Calculated properties

formula & symmetry & system & measured & functional & remark & result \\
\hline
zinc-blende CdS & F-43m, No. 216 & uniaxial strain ∥ [110]: +2%, transverse dimensions constant & - & r2SCAN meta-GGA & - & mean NN distance 2.562 Å; shortest Cd nearest-neighbour distance 2.562 Å; longest Cd bond length in the first coordination shell 2.568 Å \\
Pd$_{2}$Cl$_{5}$F$_{3}$ & Cm, No. 8 & biaxially strained by -1.2% in the (001) plane & - & r2SCAN meta-GGA & - & calculated band gap 0.39 eV \\
HfRh$_{2}$Ga & I4/mmm, No. 139 & - & - & r2SCAN+SOC & - & electronic density of states near the Fermi level (within about 0.4 eV) 0.539 states/eV per atom \\
Rb$_{2}$CaMgAs$_{2}$ & P-4m2, No. 115 & - & - & SOGGA & - & min. optical phonon freq. at Γ (imag. as negative) 63.55 1/cm \\
La$_{2}$FeZnO$_{6}$ & R-3, No. 148 & under 20 GPa pressure & - & DFT (PBEsol) & - & electronic density of states near the Fermi level (within about 0.2 eV) 0.502 states/eV per atom; spin polarization near the Fermi level -100 %; largest on-site spin moment 1.580 Bohr magnetons \\
KTaF$_{6}$ & Fm-3m, No. 225 & - & - & PET-MAD-S 1.6 (machine-learned potential) & - & min. optical phonon freq. at Γ (imag. as negative) 22.81 1/cm \\
Ca2NbN3 & C2/c & - & - & DFT (PBEsol) & - & electron effective mass m* 0.49 m₀ \\
CoSnCl$_{5}$F & P1, No. 1 & under 1 GPa pressure & - & r2SCAN+rVV10 & - & calculated band gap 1.54 eV \\
AgTlSTe & I2$_{1}$2$_{1}$2$_{1}$, No. 24 & - & - & MACE-MPA-0 (machine-learned potential) & - & min. optical phonon freq. at Γ (imag. as negative) 32.93 1/cm \\
Ba$_{3}$In$_{2}$As$_{4}$ & C2/m, No. 12 & - & - & DFT (PBEsol) & - & min. optical phonon freq. at Γ (imag. as negative) 45.95 1/cm \\
HfAl$_{5}$ & Cmmm, No. 65 & uniaxially strained by -1% along [001] & - & r2SCAN meta-GGA & - & min. optical phonon freq. at Γ (imag. as negative) 151.1 1/cm \\
LuZrTi2P2 & I4mm & - & - & DFT (PBEsol) & without LO-TO splitting & highest Γ-point phonon frequency 355 1/cm \\
Ga$_{4}$BSb$_{5}$ & I-4m2, No. 119 & - & - & HSE06 hybrid DFT & - & calculated band gap 0.50 eV \\
HfTiMn4 & F-43m & - & - & WC & - & electronic density of states near the Fermi level (within about 0.2 eV) 1.161 states/eV per atom; spin polarization near the Fermi level 24.98 %; largest on-site spin moment 0.587 Bohr magnetons \\
Pt$_{3}$Pd & I4/mmm, No. 139 & biaxially strained by -1.5% in the (001) plane & - & r2SCAN meta-GGA & without LO-TO splitting & highest Γ-point phonon frequency 201 1/cm \\
In$_{2}$Al$_{5}$As$_{4}$Bi$_{3}$ & R3m, No. 160 & uniaxially strained by -1.6% along [1-100] & - & DFT (PBEsol) & without LO-TO splitting & highest Γ-point phonon frequency 349 1/cm \\
Al$_{4}$GeO$_{8}$ & C2/m, No. 12 & - & Al4GeO8 (phase not stated): density 3.63 g/cm³ & r2SCAN meta-GGA & - & a 11.73 Å; b 2.911 Å; c-axis length 9.144 Å; crystallographic density D$_{x}$ 3.989 g/cm^3; mean NN distance 1.793 Å; lattice angle β of the conventional cell 124.6 degrees \\
V$_{8}$Rh & I4/mmm, No. 139 & uniaxially strained by +2.4% along [001] & - & PET-OMat-S (machine-learned potential) & - & energy difference ΔE with respect to the unstrained lattice 4.181 meV atom⁻¹; longitudinal stress in uniaxial tension (+) or compression (−) 4.169 GPa \\
Zr$_{3}$PtSe$_{8}$ & P-3m1, No. 164 & under 3 GPa pressure & - & rVV10 & without LO-TO splitting & highest Γ-point phonon frequency 258 1/cm \\
CuAlSe$_{2}$ & P4$_{2}$/m, No. 84 & - & CuAlSe2 (I-42d): band gap 2.7 eV & HSE06 hybrid DFT & - & calculated direct gap E$_{g}$,dir 4.063 eV \\
CsRbLi2Se2 & P4mm & - & - & r2SCAN meta-GGA & - & cell volume per atom 28.0 Å^3/atom \\
Sr$_{2}$AuAs & R3m, No. 160 & - & - & DFT (PBEsol) & - & bulk modulus K 32 GPa \\
LuPdP & Amm2, No. 38 & - & - & HSE12s & - & electronic density of states near the Fermi level (within about 0.4 eV) 0.274 states/eV per atom \\
Ta$_{2}$IrCo$_{5}$ & Amm2, No. 38 & - & - & r2SCAN+rVV10 & - & electronic density of states near the Fermi level (within about 0.2 eV) 0.745 states/eV per atom \\